- Li$_{4}$CaB$_{2}$O$_{6}$ in Pnnm, No. 58, vacant Ca site: HSE06 hybrid DFT charge-state transition level (-/2-) referenced to the VBM 1.36 eV, charge-state transition level (-/2-) under the CBM 5.33 eV
- Bi1 K1 P2 S7 in P2_1/c, (1 1 0) facet, top layer S, then S, from the bulk band edges: HSE06 hybrid DFT IP 6.61 eV
- KTaP$_{4}$O$_{13}$ in P2$_{1}$2$_{1}$2$_{1}$, No. 19, N atom occupying an O lattice site, Wyckoff site 4a, x = 0.01, y = 0.27, z = 0.51: r²SCAN with HSE06 band edges emission bandwidth at 300 K for electron capture by a center of charge 0 0.87 eV
- Cr$_{2}$Al intermetallic in I4/mmm, No. 139, (101)-oriented surface, Cr termination above Al: r2SCAN meta-GGA work function φ 3.81 eV
- indium phosphide InP, vacancy–N complex (Va$_\text{In}$–N$_\text{P}$): HSE06 hybrid DFT (remark: N_P–v_In(+1) can rearrange into a lower defect; the host may rearrange around N_P–v_In(+1); N_P–v_In(0) can rearrange into a lower defect; the host may rearrange around N_P–v_In(0); N_P–v_In can rearrange into a lower defect) metastable charge-state transition level (+/0) referenced to the VBM 1.06 eV, metastable charge-state transition level (+/0) under the CBM 0.29 eV
- YSeO$_{3}$F in P2$_{1}$/m, No. 11, (001)-oriented surface, O termination above Se: r2SCAN meta-GGA surface formation energy 0.68 J/m^2
- calcium lanthanum gallium sulfide CaLaGa$_{3}$S$_{7}$ in P2$_{1}$, No. 4, Mg atom occupying a Ga lattice site, 2a site, fractional coordinates 0.51, 0.15, 0.76, growth limit where the defect forms most readily: r²SCAN with HSE06 band edges formation energy with the Fermi level at midgap 0.60 eV
- Cd$_{4}$Te$_{3}$S in Pmm2, No. 25, vacant Cd site, 1b position, fractional coordinates 0, 0.5, 0.06, optimal growth conditions for forming the defect: r²SCAN+rVV10 with HSE06 band edges E$_{form}$ at the VBM (q = +3) 2.72 eV, E$_{form}$ at the VBM (q = +2) 2.00 eV, E$_{form}$ at the VBM (q = +1) 2.59 eV, E$_{form}$ at the VBM (q = 0) 1.82 eV, E$_{form}$ at the VBM (q = -1) 2.05 eV, E$_{form}$ at the VBM (q = -2) 2.69 eV
- Al$_{2}$Cu$_{2}$Te$_{3}$Se in C2, No. 5, Al antisite on the Cu site, defect formation energy minimized over growth conditions: r²SCAN+rVV10 with HSE06 band edges (remark: further charges may be stable) formation energy with the Fermi level at midgap 2.28 eV
- Sm2(CN2)3 in C2/m, (110) surface, ending in CN2 over Sm, from the bulk band edges: HSE06 hybrid DFT (remark: 4f levels left out) IP 6.35 eV
- HfZrO4 in Pc, Mg on Hf's site next to Si on Hf's site, an ordered alloy: HSE06 hybrid DFT (remark: the host may rearrange around Mg_Hf–Si_Hf(0); the host may rearrange around Mg_Hf(0)) binding energy for neutral defects (positive = bound) 1.79 eV
- scheelite-type CaSeO$_{4}$, vacant Ca site: r²SCAN with HSE06 band edges (remark: further charges may be stable) zero-phonon energy for electron capture at a centre of charge -1 3.78 eV, d$_{FC}$ (electron capture, initial charge state -1) 1.36 eV, mean phonon energy ħω for electron capture at q = -1 61 meV, lower-bound estimate of the Huang–Rhys parameter S for electron trapping in charge state -1 22.2, classical CC-diagram barrier to nonradiative electron trapping by a defect of charge -1 1.08 eV, PL peak position for radiative electron capture by the -1 charge state 2.42 eV
- yttrium silicide Y$_{8}$Si$_{11}$ in Imm2, No. 44, (001)-oriented surface, 2 Y termination above 2 Si and 2 Si and, on the other side, 2 Y termination above 2 Si and Si: r2SCAN meta-GGA average surface formation energy 1.17 J/m^2, mean surface stress (f$_{xx}$ + f$_{yy}$)/2 (tension positive) 1.0 N/m
- galena (PbS) in Fm$\bar{3}$m, No. 225, W interstitial, defect formation energy minimized over growth conditions: r²SCAN+rVV10 with HSE06 band edges (remark: further charges may be stable) formation energy with the Fermi level at midgap 3.54 eV
- Ca$_{3}$Pt$_{7}$Al$_{2}$ intermetallic in R$\bar{3}$m, No. 166, (10$\bar{1}$1)-oriented surface, a half layer of Ca termination above Pt: r2SCAN meta-GGA direction-averaged surface stress (tensile positive) 1.2 N/m
- CaTi2O4-type Al$_{2}$MgO$_{4}$, (130)-oriented surface, MgO termination above 2 O, from the bulk band edges: r2SCAN meta-GGA IP 5.85 eV